First-principles data

| Compound | Case | Functional | Length of the Mo–O bond [Å] | Length of the shortest molybdenum–molybdenum bond [Å] | Largest bonded Mo–Mo distance [Å] | Molybdenum–oxygen bond distance to the adsorbate [Å] |
|---|---|---|---|---|---|---|
| Mo(110), with half a layer of O in threefold hollows (2×1) | surface Mo atom (bonded to O and 10 Mo, and to O of the adsorbate; 1.1 Å below the adsorbate-free surface's top heavy atom) beside intact adsorbed iPrOH, coverage 0.89 per nm² | r2SCAN+rVV10 | 2.06 | 2.59 | 3.18 | 2.35 |